First-principles data

At the HISS level, Ru at an interstitial site in monoclinic hafnium(IV) oxide (P2_1/c) (M_tot = 0 μ_B at q = 0, M_tot = 1 μ_B at q = -1, metastable state at q = 0) (remark: a lower electronic state was found; one charge is never the lowest (negative U); the host also self-traps holes; such barriers missed their lab check, and real ones can be far lower) shows a Marcus-theory energy barrier to hole capture, initial charge -1 of 1.96 eV.

According to HISS, substitutional Pd in elemental silicon (total magnetic moment 0 μB for q = +2 and 1 μB for q = +1) (remark: the carrier changes its orbital on the way; such barriers missed their lab check, and real ones can be far lower) has a ΔEb for e⁻ capture (Marcus), initial charge state +2 of 2.19 eV, a hole capture barrier Eb (classical, CCD, initial charge state q = +1) of 0.00 eV and a Marcus-theory energy barrier to hole capture, initial charge +1 of 0.00 eV.

At the HISS level, a vacancy of Si in alpha-quartz SiO2 (P3221) (net spin 0 μB at charge 0 and 1 μB at charge -1, in a metastable form at charge 0) (remark: may be a broken-symmetry spin state; one charge is never the lowest (negative U); other motions may carry the capture; one vibration describes it poorly; the carrier changes its orbital on the way; such barriers missed their lab check, and real ones can be far lower) shows a ΔEb for e⁻ capture (Marcus), initial charge state 0 of 1.12 eV.

At the HISS level, Fe at an interstitial site in 4H-carborundum (P6_3mc) (M_tot = 3 μ_B at q = +1, M_tot = 2 μ_B at q = 0, metastable state at q = +1) (remark: such barriers missed their lab check, and real ones can be far lower) shows a ΔEb for e⁻ capture (Marcus), initial charge state +1 of 0.77 eV and a Marcus-theory energy barrier to hole capture, initial charge 0 of 1.67 eV.

At the HSE06 level, Ag at an interstitial site in beta-trisilicon tetranitride (total magnetic moment 0 μB for q = -1 and 1 μB for q = -2) (remark: one charge is never the lowest (negative U); from an extrapolated curve; such barriers missed their lab check, and real ones can be far lower) shows a ΔEb for e⁻ capture (Marcus), initial charge state -1 of 0.30 eV and a Marcus-theory energy barrier to hole capture, initial charge -2 of 1.51 eV.

At the DD-r2SCAN level, interstitial W in wurtzite GaN (P63mc) (net spin 2 μB at charge +2 and 1 μB at charge +1, in a metastable form at charge +2) (remark: other motions may carry the capture; the carrier changes its orbital on the way; such barriers missed their lab check, and real ones can be far lower) shows a Marcus-theory energy barrier to hole capture, initial charge +1 of 0.50 eV.